DFT results

We ran BLYP on RuGe2 [#12] (under uniaxial strain of +1% in the [100] direction) and found that its volume is 17.2 Å³ per atom. When Ti3InN [#47] is calculated with DFT (r2SCAN), the volume is 15.0 Å³ per atom. When Hf2S [P63/mmc] (+1.2% biaxial strain in the (10-10) plane) is calculated with mBEEF, the volume is 19.2 Å³ per atom. We ran DFT (r2SCAN) on ordered Hf0.5Ti0.5Ge2 [#38] and found that its volume is 17.0 Å³ per atom. We ran r²SCAN+SOC on HfAgZn2 [#225] and found that its volume is 16.3 Å³ per atom. We ran SG4 on ordered CdGeAs0.5P1.5 [#5] (under uniaxial strain of +1% in the [100] direction) and found that its volume is 22.8 Å³ per atom. We ran DFT (r2SCAN) on SrHOI [P63mc] (at 3 GPa) and found that its volume is 21.1 Å³ per atom. We ran optB88-vdW on HfSeTe [#156] and found that its volume is 28.6 Å³ per atom.